Simulation summary

NpMg$_2$NaO$_6$ in #146 was studied in DFT (r2SCAN), where its average Bader charge of Na equals 0.88 e, its average Bader charge of Mg equals 1.76 e, its average Bader charge of Np equals 2.88 e and its average Bader charge of O equals -1.22 e.